First-principles data

According to r²SCAN with HSE06 band edges, a C dopant on an O site (C$_{O}$) in YAG (YAG) (at the chemical-potential limit giving the lowest formation energy, Δμ(C) = 0 eV, Δμ(O) = -5.36 eV (elemental references)) (remark: an unsure finite-size correction; not checked against measurements) has a defect formation energy of the +4 charge state for E$_{F}$ at the valence band edge of -6.58 eV and a defect formation energy of the +3 charge state for E$_{F}$ at the valence band edge of -4.07 eV.